Crystal; System; Functional; Remark; Vacuum-level shift upon adsorption (vs. the adsorbate-free surface) [eV]
amorphous HfO2 with 6.7 OH groups/nm²; intact adsorbed AlMe3, adsorbed at an areal density of 0.84/nm²; r2SCAN on r2SCAN+rVV10 geometries; "one small patch, and a learned potential made the glass; a bond of the surface opens"; 0.56
dried a-SiO2 slab with a free OH coverage of 1.4 nm⁻² and strained Si exposed at the surface; intact adsorbed ZrCl4, adsorbed at an areal density of 0.69/nm²; r2SCAN on r2SCAN+rVV10 geometries; "one small patch, and a learned potential made the glass; the surface is metastable, as it has a lower form; at best metastable, as a reacted form is lower"; 0.26
hydroxylated α-Al2O3(0001), with 15.3 bridging OH per nm²; intact adsorbed TiI4, coverage 0.73 per nm²; r2SCAN on r2SCAN+rVV10 geometries; -; 1.92
H-terminated Si0.5Ge0.5(100)-(2×1) (one H per dimer atom); adsorbed product of the step Si-H* + Zr(NMe2)4 → Si-Zr(NMe2)3* + HNMe2, adsorbed at an areal density of 0.82/nm²; r2SCAN on r2SCAN+rVV10 geometries; "one random arrangement of the alloy; the product may have lower forms"; -0.94
bare AlN(10-10); reacted MeOH (split into CH3O (on Al) and H (on N)), coverage 1.08 per nm²; r2SCAN on r2SCAN+rVV10 geometries; other products may be lower; 0.17
dimerized Si(100) (2×1) fully covered by OH/H pairs, one per dimer, with the OH groups in line along one side of the row; reacted Hf(NEtMe)4 (turned into C12H33HfN4 (with H from the slab, on O)), adsorbed at an areal density of 0.42/nm²; r2SCAN on r2SCAN+rVV10 geometries; other products may be lower; -0.32
amorphous Si3N4 surface with 4.3 NH2 and 4.3 NH groups per nm²; intact adsorbed SiHCl3, adsorbed at an areal density of 0.86/nm²; r2SCAN on r2SCAN+rVV10 geometries; "one small patch, and a learned potential made the glass; the surface is metastable, as it has a lower form"; 1.11
adsorbate-free β-Ga2O3(010); adsorbed product of the step HfCl4 → HfCl3* + Cl*, adsorbed at an areal density of 0.73/nm²; r2SCAN on r2SCAN+rVV10 geometries; "the surface is metastable, as it has a lower form; the product may have lower forms"; -0.01
pristine am-InGaZnO4 surface; intact adsorbed B2H6, adsorbed at an areal density of 0.86/nm²; r2SCAN on r2SCAN+rVV10 geometries; "one small patch, and a learned potential made the glass; at best metastable, as a reacted form is lower"; -0.40